Calculated properties

[HSE06] monoclinic hafnium(IV) oxide, Nb_Hf-H_i complex, charge -1, spin 1/2, about C1 symmetry, nucleus: O with 2 Hf at 2.02 to 2.11 Å and 1 Nb at 2.08 Å, 2.08 Å from the atom with the most spin: isotropic ¹⁷O hyperfine coupling a = 3.86 MHz, axial ¹⁷O hyperfine coupling b (A∥ = a + 2b) = -3.99 MHz, quadrupole coupling eQVzz/h of ¹⁷O = -1.25 MHz, field-gradient asymmetry η = 0.83, net spin on the atom (in its Voronoi cell) = 0.039 electrons, net p spin on the atom (in its PAW sphere) = 0.007 electrons
[DD-PBE0 on HSE06 geometries] sapphire (aluminum(III) oxide), Cl_O-Ge_Al complex, charge +1, spin 1/2, about C1 symmetry, nucleus: O with 3 Al at 1.86 to 1.97 Å and 1 Ge at 2.21 Å, 2.21 Å from the atom with the most spin (remark: this charge is never the stable one): isotropic ¹⁷O hyperfine coupling a = -34.5 MHz, axial ¹⁷O hyperfine coupling b (A∥ = a + 2b) = -8.45 MHz, net spin on the atom (in its Voronoi cell) = 0.051 electrons
[DD-PBE0 on HSE06 geometries] baddeleyite (zirconium(IV) oxide), Al_Zr-F_O complex, charge +1, spin 1/2, on the O site with 3 Zr at a mean 2.09 Å, about C1 symmetry, nucleus: O with 3 Zr at 2.13 to 2.24 Å and 1 O at 2.38 Å, with the most spin (remark: a lower, rearranged state exists): isotropic ¹⁷O hyperfine coupling a = -51.1 MHz, axial ¹⁷O hyperfine coupling b (A∥ = a + 2b) = -107 MHz, quadrupole coupling eQVzz/h of ¹⁷O = -11.3 MHz, net spin on the atom (in its Voronoi cell) = 0.691 electrons